| Crystal | Space group | Case | Functional | Remark | Static dielectric constant | experiment |
|---|---|---|---|---|---|---|
| Zn<sub>3</sub>PI<sub>3</sub> | Pm, #6 | - | r2SCAN+D4 | - | 8.8 | - |
| ZrGe<sub>2</sub>O<sub>6</sub> | P-31m, #162 | +4.5% shear strain between [11-20] and [0001] | r²SCAN | - | 22.3 | - |
| VIrPb | F-43m, #216 | - | GGA-PBEsol | doubtful | 55.2 | - |
| Mg2PbSiP4 | I-4 | - | GGA-PBEsol | doubtful | 14.4 | - |
| Ba<sub>2</sub>SrO<sub>3</sub> | Immm, #71 | -1.5% uniaxial strain along [010] | GGA-PBEsol | - | 68.0 | - |
| Sn<sub>2</sub>TaNbO<sub>7</sub> | Cm, #8 | +2% uniaxial strain along [001] | r²SCAN | - | 29.4 | - |
| ZnSe | - | +1.5% uniaxial strain along [001] | r²SCAN | - | 9.5 | unstrained ZnSe (F-43m): static permittivity = 9.1 (unclamped) |
| CsNaLiTaS<sub>4</sub> | I-4, #82 | - | GGA-PBEsol | - | 8.2 | - |
| LuCdPO | R-3m, #166 | on the lattice of LuZnPO | r²SCAN | doubtful | 15.2 | - |
| KAuCl2 | C2/m | - | GGA-PBEsol | - | 3.8 | - |
| ScSbSe3 | P21/m | - | GGA-PBEsol | doubtful | 40.2 | - |
| Na<sub>2</sub>Ga<sub>2</sub>OSe<sub>3</sub> | C2, #5 | - | GGA-PBEsol | - | 11.0 | - |